With LDA, we obtain for tin monoxide (space group No. 29) an electron effective mass of 0.41 m₀.

With r2SCAN+rVV10, we obtain for ZrSO (space group No. 62) (remark: doubtful) an electron effective mass of 2.44 m₀.

Calculations on Ti₂P₂O₉ (space group No. 14) (+0.8% [010] uniaxial strain) with PBEsol (remark: doubtful) yield an electron effective mass of 4.55 m₀.

Calculations on Hf₂PtNiSi₂ (space group No. 160) with mBEEF yield an electron effective mass of 1.22 m₀.

Calculations on CaS₂C₂O₆H₆ (space group No. 148) with r2SCAN+D3(BJ) yield an electron effective mass of 0.79 m₀.

With r2SCAN+rVV10, we obtain for monoclinic benzene (C₆H₆) (space group No. 14) an electron effective mass of 1.50 m₀.

With PBEsol, we obtain for MgPbZn2Te4 (space group Amm2) (remark: doubtful: the gap is so narrow that the bands may be inverted) an electron effective mass of 0.18 m₀.

Calculations on La₂As₄O₈BrCl (space group No. 139) with PBEsol (remark: doubtful: the gap is so narrow that the bands may be inverted) yield an electron effective mass of 0.18 m₀.